compound  space group  system  functional  result
RhCuTe₄  P2/m  ε_[100] = -0.8%, uniaxial  DFT-r2SCAN  frequency of the lowest Γ-point optical mode (negative values denote imaginary frequencies) 60.93 1/cm
L12 NbRu₃  -  -  optB88-vdW  frequency of the lowest Γ-point optical mode (negative values denote imaginary frequencies) 125.4 1/cm
Sc₂GeSe  R-3m  -  SevenNet-l3i5 (machine-learned potential)  frequency of the lowest Γ-point optical mode (negative values denote imaginary frequencies) 108.3 1/cm
BaB2SnO6  R-3  -  DFT-r2SCAN  frequency of the lowest Γ-point optical mode (negative values denote imaginary frequencies) 94.35 1/cm
ordered Zn₀.₅Hg₀.₅Te  P3m1  (11-20)-plane biaxial strain: -1.5%  SevenNet-l3i5 (machine-learned potential)  frequency of the lowest Γ-point optical mode (negative values denote imaginary frequencies) 17.50 1/cm
ScInN2  I41/amd  at 5 GPa  DFT-r2SCAN  frequency of the lowest Γ-point optical mode (negative values denote imaginary frequencies) 149.8 1/cm; average lattice thermal conductivity at 300 K 17.88 W m⁻¹ K⁻¹; lattice contribution to the thermal conductivity normal to the c axis at 300 K 18.41 W m⁻¹ K⁻¹; c-axis component of the lattice thermal conductivity tensor at 300 K 16.82 W m⁻¹ K⁻¹; average κ_L at 300 K (isotopically pure) 17.90 W m⁻¹ K⁻¹
CdZn3S3Te  Cm  -1.5% uniaxial strain along [100]  Stillinger-Weber (force field)  frequency of the lowest Γ-point optical mode (negative values denote imaginary frequencies) 76.77 1/cm
In₃AlN₃As  P3m1  -  PET-OMat-S (machine-learned potential)  frequency of the lowest Γ-point optical mode (negative values denote imaginary frequencies) 46.62 1/cm